First-principles data

With DFT-HSE06, we obtain for Al on Hf's site in HfZrO4 (Pc) (polar orthorhombic phase, Hf and Zr in alternate (001) planes, charge +1, spin 1, about C1 symmetry, nucleus: Hf with 7 O at 2.02 to 2.23 Å, 3.73 Å from the atom with the most spin) (remark: a lower, rearranged state exists; the isotropic part lacks core polarization) a hafnium-177 hyperfine interaction tensor eigenvalue closest to zero of -12.3 MHz, a ¹⁷⁷Hf HFC principal value A_ii (second largest in magnitude) of -12.8 MHz and a hafnium-177 hyperfine interaction tensor eigenvalue farthest from zero of -13.5 MHz.
Calculations on CH2N adsorbed on CsCl-type RuSi(110) with Ru/Si termination with rev-vdW-DF2 yield a net Bader charge of the adsorbate of -1.03 e, a ΔΦ (after minus before adsorption) at one adsorbate per 0.97 nm² of -0.38 eV and a highest harmonic wavenumber of the adsorbate of 3100 cm^-1.
Calculations on w-ZnO with 4.17% Si and 4.17% compensating vacancies on the cation sublattice (fully relaxed, single Zn44Si2O48 SQS, single domain) with r2SCAN+rVV10 (remark: this method missed its lab check) yield a d33 piezoelectric coefficient of 12.8 pm/V, a d31 piezoelectric coefficient of -6.4 pm/V, a d15 piezoelectric coefficient of -14.6 pm/V and a d33,f (clamped film, along c) of 6.37 pm/V.
Calculations on the reaction SiH4(g) + Cl* → H* + SiH3Cl(g) (exchange with a surface group; the two bonds swap partners) at a surface Ge atom next to Si on Si(001)-(2×1):Cl (2.36 nm² slab cell) with rev-vdW-DF2//r2SCAN+rVV10 (remark: not checked against measurements; includes a rearrangement after desorption; other bonds change too) yield an overall energy barrier including desorption (largest rise from any state to a later one) of 1.27 eV.